DFT results

When an O atom (bonded to 2 In and 1 Ga; 2.74 Å from the defect) at an O vacancy holding one H (charge +1; as H on metal; the missing O was bonded to 3 Ga; nearest metals Ga at 1.8 Å, Ga at 1.8 Å, Ga at 2.2 Å, Ga at 3.5 Å and Ga at 3.9 Å) in amorphous In-Ga oxide (In:Ga = 1:5) is calculated with LAK on r2SCAN geometries (remark: such values missed their lab check; a learned potential made the glass), the C_Q(¹⁷O) is 5.36 MHz.
When the gas-phase dissociative ionization e⁻ + TiCp2Cl2 → TiCp2Cl + Cl⁺ + 2 e⁻ is calculated with ωB97M-V//ωB97X-D3(BJ) (remark: not checked against measurements), the thermochemical threshold E_th(0 K) is 15.94 eV.
We ran ωB97M-V/SMD//B3LYP-D4 on the oxidation by the HO2⁻ anion in water of the Ge-Si bond in a Ge(OSiH3)3-SiH3 cluster representing SiGe with a native oxide layer (extra explicit H2O: 3, etchant: 1 mol/L, reaction type: multistep oxidation) (remark: this method missed its lab check; the vibrations don't confirm a saddle) and found that its Gibbs free energy of the first transition state (Ge-O bond formation) relative to the separated reactants at 25 °C is 23.0 kJ/mol.
We ran ωB97M-V//r2SCAN+rVV10 on 1,2,4-triazole adsorbed on Si(100)-(2×1), with one OH and one H on each dimer, and every OH on the same side of the row (coverage 0.85 × 10¹⁴ cm⁻², molecular state) (remark: not checked against measurements) and found that its adsorbate binding energy E_b (more negative = stronger binding) is -0.81 eV.
We ran transition-state theory on rev-vdW-DF2//r2SCAN+rVV10 on MoO2Cl2 adsorbed on a full inhibitor layer of butylamine (bound by BuNH2 + OH* → C4H10N* + H2O; 3.6 per nm²), less one molecule per cell, on amorphous Al2O3 with 7.2 OH per nm² (1.11 nm² cell, gas at 10 Pa) (remark: not checked against measurements; one patch of a glass that a learned potential made; the slab has a lower form; with estimated vibrations) and found that its lg θ_eq for molecular adsorption at 400 °C, with no reactions considered is -5.9.
We ran r2SCAN on V_O defect in the interface region of a-SiO2 on a-InGaZnO4 (5.6 Å from interface 1 in a-SiO2, coordinated by 2 Si) (remark: one site in one model; not converged with the cell's size; the same calculation in HSE06 missed its lab check) and found that its spacing of the (q/q−1) and (q+1/q) charge transition levels, U_eff = ε(q/q−1) − ε(q+1/q), at q = +1 is 0.42 eV.
When C at the O position (CO) in α-quartz silicon dioxide [P3_221] (charge -1, spin 1/2, about C1 symmetry, nucleus: C with 2 Si at 1.74 Å, part of the defect and with the most spin) is calculated with r2SCAN on HSE06 geometries (remark: in a test radical the isotropic part was over 25% off the all-electron value), the isotropic HFCC for ¹³C is 105 MHz and the ¹³C anisotropic hyperfine parameter b (A∥ = a + 2b) is 65.0 MHz.
When F at the Σ13 (510)[001] symmetric tilt grain boundary in bcc Mo (interstitial, 3.95 solute atoms per nm²) is calculated with r2SCAN + Landauer transport (remark: this method missed its lab check on pure metals' clean boundaries; may not be converged), the Δγ_GB (specific resistance change from the clean GB) is 0.675 fΩ m², the RA is 1.26 fΩ m², the average reflection probability R is 60.9 % and the conductance per area from the Landauer formula is 0.4825 ×10¹⁵ S/m².
We ran HSE06+rVV10 on r2SCAN+rVV10 geometries on isolated Sb atom on defective free-standing ML 1H-WS2 (one V_S, upper S sublayer) (remark: the same calculation in r2SCAN+rVV10 missed its lab check) and found that its E_ads at the most favorable site, referenced to the isolated atom, positive for binding is 3.42 eV, its energy of the transition state for crossing the sheet, with the free atom as zero is 4.50 eV, its lowest-energy-site energy with respect to an adatom on the pristine monolayer is -3.14 eV and its transition-state energy of through-layer migration, adatom on the pristine layer as reference is 4.78 eV.
When the gas-phase reaction NiBr(NH2)⁻ → Ni(NH2)⁻ + Br is calculated with ωB97M-V//ωB97X-D3(BJ) (remark: not checked against measurements; a ground state's spin is unsure), the dissociation energy at 0 K is 4.97 eV.
When a C2H5C5H4 overlayer on Ni–Si-terminated NiSi(111) (surface cell area 1.54 nm²) is calculated with r2SCAN+rVV10//rev-vdW-DF2 (remark: not checked against measurements), the E_form per adsorbate (mean, 0.6 nm⁻², reference states CH4(g), H2(g)) is 5.75 eV, the E_form per adsorbate (mean, 1.3 nm⁻², reference states CH4(g), H2(g)) is 5.80 eV, the E_form per adsorbate (mean, 1.9 nm⁻², reference states CH4(g), H2(g)) is 5.87 eV, the E_form per adsorbate (mean, 2.6 nm⁻², reference states CH4(g), H2(g)) is 5.92 eV and the E_form per adsorbate (mean, 3.2 nm⁻², reference states CH4(g), H2(g)) is 6.54 eV.
When Pca2₁ HfO2 with 18.8% In on cation sites, compensated by vacancies on 4.69% of O sites (zero stress, one Hf26In6O61 special quasirandom structure (SQS)) is calculated with LDA (remark: not checked against measurements; the polar phase is strongly distorted), the B_VRH is 206 GPa and the modulus of rigidity (Hill average) is 84 GPa.
When wurtzite BeO with Mg on 4.17% of the cation sites (stress-free, one quasi-random Be46Mg2O48 cell) is calculated with HSE06 (remark: not checked against measurements), the kt2 (electromechanical coupling) is 0.6 %.
We ran HSE06 on Al,Si-codoped t-Hf0.5Zr0.5O2 (P42/nmc) with 12.5% Al and 6.25% Si on the cation sublattice and 3.12% of O sites vacant for charge compensation (zero stress, one Hf13Zr13Al4Si2O62 special quasirandom structure (SQS)) (remark: not checked against measurements; the tetragonal cell is distorted, and is tetragonal only on average) and found that its one third of the trace of the optical dielectric tensor is 4.20.
When Al (aluminum) [Fm-3m] (uniaxial strain ⊥ (100), zero transverse strain) is calculated with r2SCAN (remark: past the first instability in r2SCAN), the tension-positive in-plane direct stress along [010] at the highest stress reached is 7.18 GPa, the in-plane normal stress perpendicular to [010] at maximum stress (tension positive) is 7.18 GPa, the d_min(Al–Al) at peak stress (neighbor pairs of the unstrained lattice) is 2.82 Å and the longest Al–Al bond length at peak stress (bonds as defined in the unstrained crystal) is 3.27 Å.
We ran scalar-relativistic r2SCAN on a free pair of neutral phosphorus and iridium atoms (lowest state found, referenced to the free atoms) (remark: not checked against measurements) and found that its interaction potential at an internuclear distance of 0.25 Å is 10679.4 eV, its interaction potential at an internuclear distance of 0.3 Å is 6821.4 eV, its interaction potential at an internuclear distance of 0.35 Å is 4577.1 eV, its interaction potential at an internuclear distance of 0.4 Å is 3178.4 eV, its interaction potential at an internuclear distance of 0.45 Å is 2250.9 eV and its interaction potential at an internuclear distance of 0.5 Å is 1622.1 eV.
We ran binary-encounter-Bethe (BEB) theory on Hartree-Fock orbitals with an ωB97M-V threshold on gaseous Zn(NHMe)2 (name: bis(methylamido)zinc) (remark: not checked against measurements) and found that its peak value of the total electron ionisation cross-section Q_ion is 13.7 Å² and its electron energy at the ionization cross section maximum is 78 eV.
When As substituting for Si at the (112)[1-10] symmetric tilt grain boundary in C11b MoSi2 (one solute atom per 0.82 nm²) is calculated with RPBE (remark: not checked against measurements; the solute relaxes over 1 Å off that site), the energy of the solute at its most stable segregation site minus that on a substitutional site in bulk MoSi2 is -0.64 eV.
We ran rev-vdW-DF2 on Ru(CH3NC(CH3)NCH2)(Me-amd) adsorbed on Ru(0001) (Me-amd: N,N'-dimethylacetamidinate) and found that its shortest ruthenium-ruthenium bond from adsorbate to surface is 2.50 Å, its smallest bond length between C of the adsorbate and Ru of the surface is 2.17 Å, its smallest bond length between N of the adsorbate and Ru of the surface is 2.09 Å, its longest Ru–N bond in the adsorbed species is 2.14 Å, its longest C–N bond in the adsorbed species is 1.48 Å and its C–C bond length in the adsorbate is 1.51 Å.
We ran RPBE//rev-vdW-DF2 on the reaction W(N(CH3)2)* → W(CH3NCH2)* + H* on Si-terminated tetragonal WSi2(112) (remark: the barrier may be too low, as DFT didn't follow the whole path) and found that its E_TS − E_IS, with the adsorbed reactant as initial state is 0.97 eV.
When SiCl2F2 on δ-Ni2Si(100), Ni-terminated, in the b < a < c axis setting is calculated with rev-vdW-DF2, the change in zero-point energy upon adsorption is 0.02 eV, the q_Bader(ads) is 0.00 e, the ΔΦ (after minus before adsorption) at one adsorbate per 1.05 nm² is -0.58 eV and the upper end of the adsorbate's harmonic vibrational spectrum is 959 cm⁻¹.
We ran HSE06 on V_O defect in the interface region of a-HfO2 on a-InGaZn4O7 (at a depth of 2.7 Å in amorphous InGaZn4O7 from interface 1, with 1 Ga and 3 Zn nearest neighbors) (remark: one site in one model; this method missed its lab check) and found that its Fermi contact coupling of 67Zn at the atom carrying the most spin, charge state +1 is 259.7 MHz.
When one Sb atom on free-standing pristine monolayer 1T-TiS2 is calculated with r2SCAN+rVV10 (remark: not checked against measurements; assumes that the spin changes freely), the cross-layer diffusion barrier starting at the landing site is 3.29 eV.
When RP Ca3Zr2O7 ((001) film at +2% biaxial strain, space group Cmc21, the ideal Ruddlesden-Popper cell's axes a ≤ b) is calculated with PBEsol on r2SCAN+rVV10 geometries (remark: not checked against measurements), the average Born effective charge of Ca along the a axis is 2.37 e, the site-averaged b-axis Born effective charge of calcium is 2.37 e, the average c-axis Born charge of calcium is 2.48 e, the average Born effective charge of Zr along the a axis is 5.70 e, the site-averaged b-axis Born effective charge of zirconium is 5.70 e and the average c-axis Born charge of zirconium is 5.22 e.
We ran r2SCAN on S on As's site at the As core of the 90° Shockley partial in GaAs [F-43m] (Burgers vector 1/6⟨112⟩, line along ⟨110⟩, glide plane (111), core structure: glide set, with the double-period reconstruction, one defect per 16.0 Å of line) and found that its nearest-neighbour distance of S in the bulk, charge state +1 is 2.49 Å and its net charge on the sulfur atom from Löwdin population analysis, for the bulk defect with total charge +1 is -0.10 e.
When the reaction Si-CH3 + HCl → Si-Cl + CH4 of one molecule with one Si-CH3 bond in Si30C10O55H30 supercell representing OSG (SiCOH) with 1 terminal methyl per 3 Si (single site chosen for a low-energy transition state: bond length 1.84 Å, Si under attack with 3 O and 1 C neighbors, departing C with 3 H and 1 Si neighbors and angles to the bond of 111°, 111° and 111°) is calculated with transition-state theory on r2SCAN+rVV10 (remark: not checked against measurements; the glass is a bond-switching model; may be several orders of magnitude too high; no tunnelling or back reaction), the log₁₀ k (k in s⁻¹, from the reactant complex, 25 °C) is -20.6 and the log₁₀ k_eff (effective rate per bond in s⁻¹, equilibrium with 1 bar gas, 25 °C) is -20.9.
We ran r2SCAN+rVV10 on rutile-structured TiO2 with Ti-site Zr substitution (1 in 8 f.u.) (stress-free, space group C2/m, the ideal rutile cell's axes a ≤ b) (remark: this method missed its lab check; undoped rutile TiO2 comes out much too soft) and found that its soft phonon frequency for polarization along a is 55 cm⁻¹, its soft-mode frequency along the b axis is 55 cm⁻¹, its soft-mode frequency along the c axis is 79 cm⁻¹, its fraction of the a-axis ionic permittivity due to the soft mode is 0.27, its b-axis soft-mode contribution normalized to the b-axis ionic dielectric constant is 0.27 and its c-axis soft-mode contribution normalized to the c-axis ionic dielectric constant is 0.58.
When a free-standing 1.3 nm diameter [100] nanowire of Al3Sc [Pm-3m] (32 atoms per repeat, as Al24Sc8) is calculated with RPBE on rescaled r2SCAN geometries (remark: not checked against measurements), the energy ΔE above the bulk crystalline phase (T = 0 K) is 0.471 eV per atom and the energy relative to bulk, normalised to the nominal surface area (T = 0 K) is 1.41 J/m2.
We ran RPBE ΔSCF on r2SCAN+rVV10 geometries on a Mo atom (in C5MoO5; bonded to 5 C, and to 2 Cu of the surface) of the adsorbed product of the step Mo(CO)6 → Mo(CO)5* + CO* on clean (111) surface of copper (adsorbed at a surface density of 1.14 × 10¹⁴ per cm²) (remark: not checked against measurements; the product may have lower forms; less sure for a transition metal in a compound) and found that its Mo 3d5/2 core-level shift vs. Mo bonded to 6 C in gaseous molybdenum hexacarbonyl (adsorbate-free surface work function added) is -2.13 eV.
When CH3CHCH2 adsorbed on the Rh(111) surface precovered with 9.9 × 10^14 CO/cm² (surface cell area 1.01 nm²) is calculated with r2SCAN+rVV10//rev-vdW-DF2 (remark: the same calculation in rev-vdW-DF2 missed its lab check on clean surfaces; the slab's lower magnetic state isn't used), the adsorption energy ΔE_ads (exothermic negative) is -0.78 eV and the ΔE_ads relative to the clean surface (positive = weaker adsorption) is 0.77 eV.
When the gas-phase reaction [Zn(NEt2)2]2 → 2 Zn(NEt2)2 is calculated with a collision-limit estimate on ωB97M-V//PBE0-D3(BJ) (remark: not checked against measurements), the maximum possible log10 k∞ at 200 °C, k∞ in s⁻¹ is 4.7, the maximum possible log10 k∞ at 300 °C, k∞ in s⁻¹ is 7.4 and the maximum possible log10 k∞ at 400 °C, k∞ in s⁻¹ is 9.2.
When LaZn2Al2 [I4/mmm] (r2SCAN structure) is calculated with LAK + Boltzmann transport with a constant mean free path (remark: the same calculation in r2SCAN missed its lab check), the 295 K Hall concentration (unsigned, from the mean Hall coefficient) is 1.10 ×10²² cm⁻³ and the μ_Hall/ℓ (T = 295 K, MFP ℓ in nm) is 3.28 cm²/Vs.